First-principles data

HSE predicts that the (100) facet of ordered Rb0.5Li0.5Br in Immm (4.3 Å slab) has an E_vac − E_VBM of 7.0 eV.
HSEsol predicts that the (001) surface of PbTe2 in Pa-3 (15.3 Å film) has an E_vac − E_VBM of 4.7 eV.